Al2Si2S3O3 in P1
functional: HISS
computed band-gap energy: 4.0 eV

monoclinic Hg3As2I2 in C2/m, at p = 1 GPa
functional: HSE06+D3(BJ)
computed band-gap energy: 0.0 eV

orthorhombic Au5Fe in Cmmm, at the lattice parameters of PdAu5
functional: r2SCAN
computed band-gap energy: 0.0 eV

tetragonal Sn2GaCuBa in I4mm, at the lattice parameters of BaPtGaSn2
functional: HSE06
computed band-gap energy: 0.0 eV

cubic InV3 in Pm-3n
functional: MS-PBEl
computed band-gap energy: 0.0 eV
experiment: band gap 0 eV (A15, a metal, no gap)

orthorhombic SnCa2Se2S in Imm2
functional: LDA
computed band-gap energy: 1.2 eV

orthorhombic AlNiMo in Imma
functional: HSE06
computed band-gap energy: 0.0 eV

monoclinic Al3Hf6C2N in C2/m
functional: PBEsol
computed band-gap energy: 0.0 eV